compound; space group; system; functional; remark; result
HfCl4 adsorbed on bare In0.5Ga0.5As(110); -; coverage 0.69 per nm², intact; RPA+rSE@PBEsol//r2SCAN+rVV10; "not checked against measurements; the alloy is an ordered stand-in"; adsorption energy (negative if bound) -1.36 eV
Al; -; aluminum-vacancy-assisted migration of aluminum-site tin, path: the lowest for long-range travel; PBEsol; -; migration barrier 0.71 eV
diamond cubic Si; Fd-3m; interstitial Cd, net spin 1 μB at charge +1 and 0 μB at charge 0, in a metastable form at charge 0; DD-r2SCAN; "one charge is never the lowest (negative U); such values missed their lab check"; "emission width at 0 K (electron capture at charge +1) 0.04 eV; emission width at 0 K (hole capture at charge 0) 0.04 eV"
reaction Ti(CH3CH(CH2)CH3)Cl3* → Ti(CH3C(CH2)CH3)Cl3* + H* on Al-terminated γ-TiAl(110); -; -; rev-vdW-DF2; "this method missed its lab check; further bonds break past the saddle"; activation barrier from the adsorbed reactant 0.72 eV